Computed values

* amorphous In-Ga-Zn oxide (In:Ga:Zn = 3:2:1), mean spectrum of 64 random O atoms, defect-free, 1 eV broadening, energy scale calibrated to ZnO's measured peak: r2SCAN with half a core hole (remark: not checked against measurements; a learned potential made the glass) peak cross-section of the O K-edge absorption (1st of 2 peaks) 0.88 Mb, peak cross-section of the O K-edge absorption (2nd of 2 peaks) 0.90 Mb